DFT-r2SCAN run on Zr2MgN3 (Pnma, no. 62), phosphorus in an interstitial position (P_i) finished: change in total cell magnetisation on addition of one phosphorus atom = 0.00 μB